{"compound": "CuSc3O5", "space_group": "P21/m", "method": "DFT-r2SCAN", "calculated bandgap energy [eV]": 2.52}
{"compound": "monoclinic Sc2Cr3S12", "space_group": "C2/m, No. 12", "method": "DFT-HSE06", "calculated bandgap energy [eV]": 0.89}
{"compound": "MnRh3Sb4", "space_group": "P63/mmc", "method": "r2SCAN+rVV10", "calculated bandgap energy [eV]": 0.00}
{"compound": "triclinic BiMn3O6", "space_group": "P-1, No. 2", "method": "DFT-HSE06", "calculated bandgap energy [eV]": 0.93}
{"compound": "tetragonal Rh5As2", "space_group": "P4/nmm, No. 129", "method": "r2SCAN+rVV10", "calculated bandgap energy [eV]": 0.00}
{"compound": "cubic CdTe", "space_group": "Im-3, No. 204", "method": "DD-RSH-CAM with spin-orbit coupling", "calculated bandgap energy [eV]": 3.37, "observed": "CdTe (cubic, F-43m): band gap = 1.45 eV"}
{"compound": "O-form P2O5", "method": "DFT-HSE06", "calculated bandgap energy [eV]": 7.67, "observed": "P2O5 (amorphous): optical gap = 8.6 eV (UV absorption edge)"}
{"compound": "triclinic NaLiLu2(NO3)8", "space_group": "P1, No. 1", "method": "GW (G0W0@r2SCAN)", "calculated bandgap energy [eV]": 7.45}